DFT results

Q: What does DD-RSH-CAM give for P on Te's site in Mg3CdTe4 [P-43m] (an ordered alloy)?
A: The P–Te nearest-neighbour bond length for charge +3 is 2.48 Å, the magnitude of the P displacement from its lattice site for defect charge +3 is 0.77 Å, the P–Mg nearest-neighbour bond length for charge +1 is 2.48 Å and the magnitude of the P displacement from its lattice site for defect charge +1 is 0.99 Å.